{"formula": "Bi₂SO₅", "sg": "P-1", "xc": "PET-MAD, harmonic, on a structure that the potential relaxed and DFT didn't", "frequency of the softest zone-centre optic mode with a machine-learning interatomic potential (negative when imaginary) [cm-1]": 17, "highest Γ-point phonon frequency without LO-TO splitting (machine-learning potential) [cm-1]": 1133, "phonon ω_min over cell-doubling q (ML potential, < 0 if imaginary) [cm-1]": -8, "frequency of the most unstable phonon mode with a machine-learned interatomic potential (negative, or 0 if all modes are stable) [cm-1]": -8, "phonon ω_max (MLIP) [cm-1]": 1137}
{"formula": "ZrSi₆", "sg": "Cmcm", "xc": "PET-MAD, harmonic, on a structure that the potential relaxed and DFT didn't", "frequency of the softest zone-centre optic mode with a machine-learning interatomic potential (negative when imaginary) [cm-1]": 62, "highest Γ-point phonon frequency without LO-TO splitting (machine-learning potential) [cm-1]": 519, "phonon ω_min over cell-doubling q (ML potential, < 0 if imaginary) [cm-1]": 33, "frequency of the most unstable phonon mode with a machine-learned interatomic potential (negative, or 0 if all modes are stable) [cm-1]": 0, "phonon ω_max (MLIP) [cm-1]": 519, "average phonon frequency from a machine-learning interatomic potential [cm-1]": 297}
{"formula": "RuV2O7", "sg": "C2/m", "xc": "PET-OMat, harmonic, on a structure that the potential relaxed and DFT didn't", "frequency of the softest zone-centre optic mode with a machine-learning interatomic potential (negative when imaginary) [cm-1]": 145, "highest Γ-point phonon frequency without LO-TO splitting (machine-learning potential) [cm-1]": 920, "phonon ω_min over cell-doubling q (ML potential, < 0 if imaginary) [cm-1]": 37, "frequency of the most unstable phonon mode with a machine-learned interatomic potential (negative, or 0 if all modes are stable) [cm-1]": 0, "phonon ω_max (MLIP) [cm-1]": 935, "average phonon frequency from a machine-learning interatomic potential [cm-1]": 415}
{"formula": "NiW2O7", "sg": "P-1", "xc": "PET-OMat, harmonic, on a structure that the potential relaxed and DFT didn't", "frequency of the softest zone-centre optic mode with a machine-learning interatomic potential (negative when imaginary) [cm-1]": 35, "highest Γ-point phonon frequency without LO-TO splitting (machine-learning potential) [cm-1]": 994, "phonon ω_min over cell-doubling q (ML potential, < 0 if imaginary) [cm-1]": 18, "frequency of the most unstable phonon mode with a machine-learned interatomic potential (negative, or 0 if all modes are stable) [cm-1]": 0, "phonon ω_max (MLIP) [cm-1]": 997, "average phonon frequency from a machine-learning interatomic potential [cm-1]": 382}